DFT results

Compound  Symmetry  Functional  Result
ScCo5P2  Immm  r²SCAN  maximum spin moment within an atomic sphere 1.40 μB
tetragonal Ti2Fe2Ni2GaAl  P-4m2, no. 115  r²SCAN  maximum spin moment within an atomic sphere 1.61 μB; average spin splitting within 1 eV below the valence band maximum 0.029 eV; mean spin splitting ⟨ΔEs⟩ of the empty bands (lowest 1 eV) 0.020 eV; E(best non-AM order) − E(best AM order) 0.1 meV per magnetic atom